DFT results

crystal	system	functional	remark	result
a shorted capacitor of polar (Pca21) Hf0.5Zr0.5O2 (001) between Ti-ended TiN(111) electrodes	8 cation planes thick, ordered alloy, rock-salt TiN strained to fit the film, abrupt single-domain model, polarization counted from cubic fluorite, with 1/6 O removed for each outermost cation at its top interface	RPBE on r2SCAN+rVV10 geometries	not checked against measurements; a band edge is near the Fermi level in r2SCAN+rVV10, so carriers may spill into the film	difference between the polarities in the two interfaces' mean electron barrier (polarized up minus down) -0.08 eV
a shorted capacitor of wurtzite Al0.67Sc0.33N (0001) between Pt(111) electrodes	8 cation planes thick, ordered alloy with zigzag chains of the rarer cation, fcc Pt strained to fit the film, abrupt single-domain model, with Al in place of all the outermost cations at its top interface	PBEsol on r2SCAN+rVV10 geometries	not checked against measurements	difference between the polarities in the two interfaces' mean electron barrier (polarized up minus down) -0.23 eV; energy difference between the polarities (polarized up minus down) 0.13 J/m²
ferroelectric o-phase (Pca21) Hf0.5Zr0.5O2 (111) layer between two grounded Ru (0001) contacts	6 cation planes thick, ordered alloy, hcp Ru strained to fit the film, abrupt single-domain model, polarization counted from cubic fluorite, with 1 O removed for each outermost cation at its top interface	r2SCAN+rVV10	not checked against measurements	difference between the polarities in the two interfaces' mean electron barrier (polarized up minus down) -0.19 eV; energy difference between the polarities (polarized up minus down) 0.23 J/m²; voltage on the top electrode that makes both polarities equally stable (to first order) -0.36 V
ferroelectric o-phase (Pca21) Hf0.5Zr0.5O2 (001) layer between two grounded Mo (110) contacts	8 cation planes thick, ordered alloy, bcc Mo strained to fit the film, abrupt single-domain model, polarization counted from cubic fluorite, with Ta in place of all the outermost cations and 1/2 O added for each outermost cation at its top interface	r2SCAN+rVV10	not checked against measurements	difference between the polarities in the two interfaces' mean electron barrier (polarized up minus down) -0.31 eV; energy difference between the polarities (polarized up minus down) -0.48 J/m²; voltage on the top electrode that makes both polarities equally stable (to first order) 0.49 V
short-circuited Pt(001)/PbTiO3(001)/Pt(001) capacitor with a tetragonal P4mm film	17 cation planes thick, ending in TiO2, fcc Pt strained to fit the film, abrupt single-domain model, with Sn in place of all the outermost cations at its top interface	PBEsol on r2SCAN+rVV10 geometries	not checked against measurements; carriers spilled into the film in r2SCAN+rVV10, so barriers and fields reflect a pinned band edge, not the interface	difference between the polarities in the two interfaces' mean electron barrier (polarized up minus down) 1.07 eV
Mo(110)/w-Al0.67Sc0.33N(0001)/Mo(110) capacitor in short circuit	8 cation planes thick, ordered alloy with zigzag chains of the rarer cation, bcc Mo strained to fit the film, abrupt single-domain model, with 1 N added for each outermost cation at its top interface	RPBE on r2SCAN+rVV10 geometries	not checked against measurements; an electrode reconstructed	difference between the polarities in the two interfaces' mean electron barrier (polarized up minus down) -0.12 eV; energy difference between the polarities (polarized up minus down) -1.78 J/m²
a shorted capacitor of wurtzite Al0.67Sc0.33N (0001) between Al(111) electrodes	8 cation planes thick, ordered alloy with zigzag chains of the rarer cation, fcc Al strained to fit the film, abrupt single-domain model, with 1/3 F added for each outermost cation at its top interface	PBEsol on r2SCAN+rVV10 geometries	not checked against measurements; an electrode reconstructed	difference between the polarities in the two interfaces' mean electron barrier (polarized up minus down) -0.55 eV; energy difference between the polarities (polarized up minus down) -0.24 J/m²
ferroelectric o-phase (Pca21) Hf0.5Zr0.5O2 (001) layer between two grounded W (110) contacts	8 cation planes thick, ordered alloy, bcc W strained to fit the film, single domain, polarization counted from cubic fluorite, with Si in place of all the outermost cations at its top interface	TASK on r2SCAN+rVV10 geometries	not checked against measurements; an interface reacted	difference between the polarities in the two interfaces' mean electron barrier (polarized up minus down) -0.54 eV